DFT results

[VCl2(OH)(H2O)3]⁺(aq), oct., spin mult. 2 by B3LYP-D4/C-PCM with no outer waters -> O-H bond length of the most positive H 0.976 Å, zero-point energy 236.2 kJ/mol, coordination number of V 6
in-layer tungsten interstitial in freestanding single-layer 2H-WSe2 biaxially compressed by 2% by dielectric-dependent range-separated hybrid r2SCAN (remark: the same atoms are lower as another defect; a charge is only barely stable; such values missed their lab check) -> transition level above valence band (+2/+1) 0.09 eV, transition level below conduction band (+2/+1) 2.58 eV, transition level relative to the vacuum level (+2/+1) -5.61 eV
bare W(110), reaction Ta(NMe2)5 → C10H29N5Ta* + H* (by C-H scission; Ta(NMe2)5 = pentakis(dimethylamido)tantalum), 1.13 nm² cell by RPBE//r2SCAN+rVV10 (remark: not checked against measurements) -> reaction energy (from the separated reactants to the adsorbed products, with the surface annealed) 0.60 eV
the gas-phase reaction Rh(C5Me5)(cod) → Rh(C5Me5) + cod, cod: 1,5-cyclooctadiene by PBE0-D3(BJ) -> shortest Rh-C distance to the leaving ligand in the reactant 2.095 Å, longest Rh-C distance to the leaving ligand in the reactant 2.109 Å, total Wiberg-Mayer bond order to the leaving ligand 1.99, Bader charge on the leaving ligand in the reactant -0.29 e, electronic dissociation energy to unrelaxed fragments 521 kJ/mol
an isolated pair of neutral Sc and Ti atoms, lowest electronic state found, relative to the separate atoms by scalar-relativistic Hartree-Fock (remark: not checked against measurements) -> interaction energy (1.1 Å apart) 53.17 eV, interaction energy (1.2 Å apart) 35.94 eV, interaction energy (1.3 Å apart) 24.57 eV, interaction energy (1.4 Å apart) 17.09 eV, interaction energy (1.5 Å apart) 12.21 eV, interaction energy (1.6 Å apart) 8.925 eV
an isolated pair of neutral C and K atoms, lowest electronic state found, relative to the separate atoms by scalar-relativistic CCSD(T) (remark: not checked against measurements) -> interaction energy (0.8 Å apart) 73.85 eV, interaction energy (0.9 Å apart) 44.29 eV, interaction energy (1 Å apart) 27.15 eV, interaction energy (1.1 Å apart) 17.22 eV, interaction energy (1.2 Å apart) 11.38 eV, interaction energy (1.3 Å apart) 7.831 eV
clean Ru(0001), reaction CoCp(CO)2 → Co(C5H5)(CO)* + CO* (CoCp(CO)2 = dicarbonyl(cyclopentadienyl)cobalt) at a full inhibitor layer of butanethiol (bound by BuSH → C4H9S* + ½ H2; 5.7 per nm²), 1.57 nm² slab cell, gas phase at 10 Pa by transition-state theory on rev-vdW-DF2//r2SCAN+rVV10 (remark: not checked against measurements; a spectator ligand has slipped on or left its metal; the inhibitors move aside, over an unknown barrier; the top may be a constrained point on the way into the layer; with estimated vibrations) -> log10 of the rate constant of the reaction from the adsorbed state in s⁻¹ (250 °C) -14.9
SiFI adsorbed on the Si-terminated (112) surface of tetragonal MoSi2 by rev-vdW-DF2 (remark: this method missed its lab check; some starts fell apart, so it may be short-lived) -> formation energy (against HF(g), SiH4(g), HI(g) and H2(g)) -2.64 eV
Ru_3/m-ZrO2(-111) (clean surface), best structure from the search, no reaction with the substrate by DFT (PBEsol) (remark: the same calculation in r2SCAN+rVV10 missed its lab check; a cluster changed between flat and heaped in this method; its magnetic state differs between methods; the flat form isn't level) -> energy per atom relative to the bulk metal 3.12 eV, binding energy per atom against free atoms (positive if bound) 4.65 eV
nickel disilicide (#225), random distribution of interstitial oxygen, c = 12.1/100 per lattice site by r2SCAN on PBEsol geometries (remark: many defects may have changed form on relaxing; not fully relaxed) -> density of states at the Fermi level 0.23 states/(eV atom)
α-cristobalite SiO2(101) with 4.9 single silanols per nm², band of the bend of OH bonded to Si (mixed with the Si-O stretch of OH bonded to Si; the lower in wavenumber of 2 such; 3 modes per cell) at the reacting site before the step O-H* + SiH3(NiPr2) → O-SiH3* + HNiPr2, 1.6 nm² cell by r2SCAN+rVV10 -> share of the named motion in the band 64 %
tetragonal (P42/nmc) Hf0.5Zr0.5O2, clamped to the polar phase's (111) plane at +1% biaxial strain, in its own lowest orientation, one quasi-random Hf16Zr16O64 cell by r2SCAN+rVV10 -> volume per cation site 33.57 Å³, mean in-plane stress (positive if tensile) 2.2 GPa
wurtzite GaN co-doped with Mg (33.3% of cation sites) and Ta (16.7% of cation sites), 0 GPa, Ga24Mg16Ta8N48 quasirandom supercell, single configuration by DFT (r2SCAN) (remark: not checked against measurements) -> electromechanical coupling kt² 10.5 %
gas-phase reaction Fe(iPr-fmd)2 → Fe(iPr-fmd) + iPr-fmd, iPr-fmd: N,N'-diisopropylformamidinato by ωB97M-V//PBE0-D3(BJ) (remark: not checked against measurements; spin-contaminated; a ground state's spin is unsure) -> bond dissociation enthalpy at 298 K 422.9 kJ/mol, Gibbs energy of reaction at 298 K and 1 bar 363 kJ/mol, Gibbs energy of reaction at 500 K and 1 bar 319 kJ/mol, Gibbs energy of reaction at 700 K and 1 bar 275 kJ/mol
bilayer of H-MoSTe (Te-Mo-S from the bottom) on WSe2 midway between AbA BcB and AbA CaC stacking, atomic planes listed from the bottom, A/B/C for anions, layers strained to share one in-plane unit cell by rev-vdW-DF2 (remark: not checked against measurements; sensitive to the choice of valence shells) -> energy relative to AbA BcB stacking 12.31 meV per unit cell, interlayer spacing between the facing atomic planes 3.502 Å
gas-phase reaction RhCp(CO)(NCMe) → RhCp(CO) + MeCN, NCMe: acetonitrile by a collision-limit estimate on CCSD(T)//PBE0-D3(BJ) (remark: not checked against measurements; a ground state's spin is unsure) -> log10 of an upper bound on the high-pressure rate constant in s⁻¹ (200 °C) 2.5, log10 of an upper bound on the high-pressure rate constant in s⁻¹ (300 °C) 5.2, log10 of an upper bound on the high-pressure rate constant in s⁻¹ (400 °C) 7.0